Computed values

one oxygen atom introduced into the amorphous Ti₃₅Al₁₅N₅₀ structure, in one cell, at the highest saddle of the easiest endless path, with nearby atoms Ti 1.80, Ti 1.94, N 2.41 Å away by DFT (r2SCAN) (remark: a learned potential made the glass; no mode is imaginary here, as the unstable one also moves the host) -> wavenumber of the lowest of three localised oxygen modes in a rigid host 156 cm-1, O local vibrational mode (LVM) frequency (middle of three, fixed host) 500 cm-1, O vib. freq. (highest of 3, fixed host) 644 cm-1
one oxygen atom introduced into the amorphous Ti₃₅Si₂₂N₄₃ structure, in one cell, at the highest saddle of the easiest endless path, with nearby atoms Si 1.83, Ti 1.94, Ti 2.04, Ti 2.13 Å away by DFT (r2SCAN) (remark: a learned potential made the glass; no mode is imaginary here, as the unstable one also moves the host) -> wavenumber of the lowest of three localised oxygen modes in a rigid host 421 cm-1, O local vibrational mode (LVM) frequency (middle of three, fixed host) 479 cm-1, O vib. freq. (highest of 3, fixed host) 562 cm-1
Al/Ir-terminated IrAl(110) with O in a subsurface interstitial position, 3 O adatoms per cell (5.9 nm⁻²), the most weakly bound one moved to its preferred site between 2.15 and 4.3 Å deep while the rest remain adsorbed by rev-vdW-DF2 (remark: a whole plane shifted sideways, so it may depend on the slab's size) -> wavenumber ν̃ of the lowest of three localised oxygen vibrations in a static lattice 397 cm-1, median of the three oxygen vibration frequencies in the rigid-lattice approximation 465 cm-1, frozen-host frequency of the hardest of the three vibrational modes of the oxygen atom 639 cm-1